Simulation summary

| Compound | Symmetry | System | experimental value | Theory | Result |
|---|---|---|---|---|---|
| VAcGe₃ | P6₃/mmc | (10-10) surface | - | DFT (PBEsol) | surface energy σ 1.09 J/m^2 |
| Cr2O3 | R-3c | - | formation enthalpy = -1139.7 kJ/mol, or -2.3624 eV/atom (298 K) | hybrid DFT (HSE06) | formation energy per atom -2.35 eV atom⁻¹ |
| Zn2InO4 | P2/m | - | - | DFT (r2SCAN) | formation energy per atom -1.54 eV atom⁻¹ |
| Al₄InN₅ | I-4 | - | - | hybrid DFT (HSE06) | magnetization M 0.00 Bohr magnetons per atom |
| CrCo₂Ge | P6₃/mmc | - | - | DFT (r2SCAN) | calculated Eg 0.00 eV |
| Hf₅Mg₃B₈ | P-3m1 | - | - | DFT (r2SCAN) | shear elastic modulus 99.1 GPa; elastic modulus 240 GPa |
| Mo3PN4 | Pnma | - | - | r2SCAN+rVV10 | mean atomic volume 10.6 Å³/atom |
| MoO | P-1 | - | - | DFT (r2SCAN) | mean atomic volume 11.8 Å³/atom |
| CaMg5Bi3 | C2/c | - | - | DFT (r2SCAN) | formation energy per atom -0.43 eV atom⁻¹ |
| Ni₃MoTi₄ | Pmma | - | - | DFT (r2SCAN) | incompressibility 163 GPa |
| TiCuSbS₄ | Pnma | - | - | r2SCAN+rVV10 | formation energy per atom -0.83 eV atom⁻¹ |
| Sr2SbI | R-3m | - | - | hybrid DFT (HSE06) | calculated Eg 1.81 eV |